crystal  space group  case  method  remark  result
IrO(acac)(a) → IrO(a) + acac(a) on iridium(111)  -  acac: acetylacetonate  harmonic transition-state theory on optB88-vdW//rev-vdW-DF2  the same calculation in rev-vdW-DF2 missed its lab check on barriers; DFT didn't follow the whole path; the saddle is mainly another motion than the bond's breaking  log10 of the forward rate constant in s⁻¹ at 200 °C 7.0; log10 of the forward rate constant in s⁻¹ at 300 °C 8.0; log10 of the forward rate constant in s⁻¹ at 400 °C 8.7; log10 of the backward rate constant in site⁻¹ s⁻¹ at 300 °C and unit coverages 4.9
hydroxylated monoclinic ZrO2(-111), with 4.5 bridging OH per nm²  -  C atom (in C3H9Si; bonded to 3 H and Si; one of 3 alike) of reacted SiMe3Cl (split into C3H9Si (on O) and Cl (on Zr)), coverage 0.75 per nm²  PBEsol ΔSCF on r²SCAN+rVV10 geometries  its lab check passed, but had no case like this; other products may be lower  C 1s binding energy (referenced to the vacuum level of the adsorbate-free surface, calibrated to one measured line) 289.11 eV
fluorinated m-HfO2(-111) at a coverage of 18.3 F atoms nm⁻²  -  surface Hf atom (bonded to 4 F and 4 O; 2.2 Å below the adsorbate-free surface's top heavy atom; one of 2 alike) beside intact adsorbed pyridine, surface concentration Γ = 0.76 nm⁻²  HSE06 ΔSCF on r²SCAN+rVV10 geometries  its lab check passed, but had no case like this; the surface is metastable, as it has a lower form; its calibration, in a metal, may not carry over; a bond of the surface opens; less sure for a transition metal in a compound  Hf 4f7/2 binding energy (referenced to the vacuum level of the adsorbate-free surface, calibrated to one measured line) 24.83 eV
wurtzite GaN containing 4.17 at.% boron relative to total cations  -  (0001) film, biaxial strain ε = -2%, one Ga46B2N48 quasirandom cell, no domain walls  r2SCAN  not checked against measurements  stiffness coefficient C11 408 GPa; stiffness coefficient C12 166 GPa; stiffness coefficient C13 106 GPa; stiffness coefficient C33 451 GPa; stiffness coefficient C44 98 GPa
amorphous InGaZnO4 (cooled at 3 K/ps)  -  O atom (neighbours Ga at 1.84 Å (which has 4 O), Zn at 1.94 Å (4 O), In at 2.14 Å (6 O); 3.08 Å from the defect) at an O vacancy (charge +2; the missing O was bonded to 1 Ga and 2 Zn; nearest metals Ga at 2.0 Å, Zn at 2.1 Å, Zn at 2.7 Å, Ga at 3.1 Å and Ga at 3.1 Å), 1 eV broadening, energy scale calibrated to ZnO's measured peak  r²SCAN with half a core hole  not checked against measurements; a learned potential made the glass; the structure isn't a minimum in HSE06; includes a lasting rearrangement of the glass  maximum cross-section σ_max of the 1st of 4 O K-edge absorption peaks 1.11 Mb; O K-edge absorption cross section at the 2nd of 4 peaks 0.93 Mb; oxygen K-edge X-ray absorption cross section at peak 3 of 4 0.61 Mb; oxygen K-edge X-ray absorption cross section at peak 4 of 4 0.41 Mb
aqueous Si-Ge oxidation by CH3CO3H (SiGe cluster model: Si(GeH3)2(OH)-GeH3)  -  with 3 extra water molecules treated explicitly, 1 mol L⁻¹ etchant, oxidation via a multistep mechanism  LC-ωPBE-D3(BJ)/SMD//B3LYP-D4  this method missed its lab check  ΔG(separated reactants → reactant complex) at 25 °C 16.8 kJ mol⁻¹; free energy of activation from the separated reactants to the first transition state at 25 °C (Si–O bond formation with 2 hydrogen transfers) 85.3 kJ mol⁻¹; Gibbs free energy change for forming the intermediate adduct from the separated reactants at 25 °C 87.3 kJ mol⁻¹; G_rel of TS2 (Ge–O formation, Si–Ge and O–O scission, 25 °C, zero at isolated reactants) 106.9 kJ mol⁻¹; relative free energy of the product complex (PC) at 25 °C, with the sum of the isolated reactants set to zero -432.3 kJ mol⁻¹
elementary step *CH3NH2 → *CH3NH + *H on the Ni/Si-terminated (010) facet of NiSi in the cell setting with b < a < c  -  -  optB88-vdW//rev-vdW-DF2  not checked against measurements  reaction energy for separately adsorbed reactants and products -0.31 eV
polar orthorhombic (Pca21) HfO2 with Gd on 12.5% of the cation sites and Ta on 12.5% of the cation sites  -  stress-free, one quasi-random Hf24Gd4Ta4O64 cell, single domain, axis 1 the long one and 3 along the polarization as counted from fluorite  r²SCAN+rVV10  -  e33 (clamped-ion) 0.62 C/m²; e33, ionic part -2.34 C/m²; frozen-ion elastic constant C33 442 GPa
nickel-doped tetragonal ZrO2 (space group P42/nmc) with Ni on 3.12% of its cation sites and compensating vacancies on 1.56% of its O sites  -  fully relaxed Zr31NiO63 supercell, one special quasi-random structure  r²SCAN+rVV10  -  effective coordination number of Ni 4.8; average bond length lav of Ni 2.066 Å; effective coordination number of Zr 6.7; average bond length lav of Zr 2.154 Å; effective coordination number of O 3.4; average bond length lav of O 2.151 Å
clean (111) surface of copper  -  reaction HfCp(NMe2)3 → C11H22HfN3* + H* (by C-H scission; HfCp(NMe2)3 = (cyclopentadienyl)tris(dimethylamido)hafnium) at a full inhibitor layer of trichloro(propyl)silane (bound by Si(nPr)Cl3 → SiC3H7Cl2* + Cl*; 2.0 per nm²), 10 Pa gas pressure, 1.48 nm² cell  transition-state theory on r²SCAN+rVV10  not checked against measurements; a product has no bond to the surface, and might desorb; assumes that the H is carried off; the inhibitors move aside, over an unknown barrier; with estimated vibrations  common logarithm of the net per-site reaction rate in s⁻¹ at 150 °C, competition from other reactions ignored -2.3; common logarithm of the net per-site reaction rate in s⁻¹ at 250 °C, competition from other reactions ignored -2.3; common logarithm of the net per-site reaction rate in s⁻¹ at 350 °C, competition from other reactions ignored -2.4
ligand-exchange equilibrium [WO2F(OH)(H2O)2] + HF ⇌ [WO2F2(H2O)2] + H2O in water  -  -  ωB97M-V/SMD//B3LYP-D4 with 12 explicit outer waters plus a DLPNO-CCSD(T) correction found without them  not checked against measurements, and ωB97M-V/SMD's mean absolute error on binding constants is 1.8 log units  decimal logarithm of the equilibrium constant K at 25 °C 3.9
gas-phase reaction SbH2(SiMe3) → SbH2 + SiMe3  -  -  ωB97M(2)//PBE0-D3(BJ)  -  reaction enthalpy for bond cleavage at 298 K 261.4 kJ mol⁻¹
the reaction Al(CH2CHCH2)Cl* → Al(CH2CHCH2)* + Cl* on Al/Ir-terminated IrAl(110)  -  -  RPBE//rev-vdW-DF2  this method puts whole depositions too far uphill  reaction energy for separately adsorbed reactants and products 0.97 eV
W(110) with a terrace Cl density of 3.5 per nm²  -  etch step *WO + *Cl → WOCl(g) (the W is an adatom, and takes Cl from the terrace), simulation cell with a 1.13 nm² cross-section parallel to the surface  r²SCAN+rVV10  -  zero-point energy correction to the barrier height -0.01 eV
HCl adsorbed on the (110) facet of Mo3Si with Si as the terminating layer  -  -  detailed balance with unit sticking on rev-vdW-DF2  this method missed its lab check on binding energies  log10 of the desorption rate constant in s⁻¹ at 200 °C 11.6; log10 of the desorption rate constant in s⁻¹ at 300 °C 12.0; log10 of the desorption rate constant in s⁻¹ at 400 °C 12.2
Si  -  O(i)–C(i) pair, global-minimum configuration found for each charge state  DD-r²SCAN  -  (+/0) charge transition level above the VBM 0.35 eV; pressure coefficient of the (+1/0) charge transition level with respect to the valence band edge -8 meV/GPa; pressure coefficient of EC − ε(+1/0) -9 meV/GPa
P_i in amorphous Ta36Si14N50  -  relaxation started from the biggest holes in the network, averaged over sites  r2SCAN  a learned potential made the glass  Bader charge of P at the saddle point of the lowest-barrier hop -0.58 e; Bader atomic volume of P at the saddle point of the lowest-barrier jump 19.1 Å^3; magnetic moment of P at the easiest hop's saddle 0.0 μB; nearest-neighbor distance of P at the saddle point of the lowest-barrier hop 2.01 Å
Ge4Se3S  P-1  Hf on Ge's site, an ordered alloy, on the 2i site with 1 S + 2 Se neighbours at a mean 2.53 Å  DD-RSH-CAM  a lower state may be missing; spin-orbit coupling matters here, and is left out; a less sure level; less sure for a partly filled d or f shell  (2+/+) charge transition level above the VBM 0.78 eV; (2+/+) charge transition level below the CBM 0.63 eV; (+/0) charge transition level above the VBM 1.02 eV; (+/0) charge transition level below the CBM 0.39 eV
cubic Li3Tl  No. 225  r2SCAN-relaxed structure  HSE06  -  vF (Fermi-surface average) 10.3 ×10⁵ m/s
O vacancy near the interface of HfO2 on SiO2 on Si(001)  -  0.7 Å into the amorphous SiO2 from interface 1, the upper (001) face of Si against SiO2, total charge 0, reaction: Si-Si + HF → Si-F + H-Si  RPBE  one path at one site in one model; an end point may not be fully relaxed; not checked against measurements  energy at the top of the minimum-energy path relative to the unreacted neutral site and isolated HF 1.16 eV; EFS relative to neutral site + HF(g) -1.33 eV
Cl2 on fluorinated wurtzite ZnO(10-10), surface F density 11.9 × 10¹⁴ cm⁻²  -  non-dissociative adsorption, θ = 0.75 nm⁻²  r²SCAN+rVV10  not checked against measurements; the surface is metastable, as it has a lower form  E_slab+ads − E_slab − E_ads,free -0.45 eV
RuO4 adsorbed on α-cristobalite SiO2(101) with 2.4 OSiMe3 and 2.4 OH per nm²  -  coverage 0.61 per nm², intact  r²SCAN+rVV10  one of several forms of this termination; at best metastable, as a reacted form is lower in r2SCAN+rVV10  d_min(H···O) for O-H···O hydrogen bonds donated by the surface 2.06 Å; maximum change in Ru–O bond length upon adsorption 0.007 Å
CsCl-type LuHg  -  r2SCAN-relaxed structure  HSE06  -  ρ₀λ product (constant mean free path approximation) 11.9 ×10⁻¹⁶ Ω m²
gas-phase protonolysis TS for NbBr5 + HCl → NbBr4Cl + HBr  -  singlet reaction channel  ωB97X-D3(BJ)  -  forming H–Br bond length 1.65 Å; Mayer bond order of the incipient H···Br bond 0.50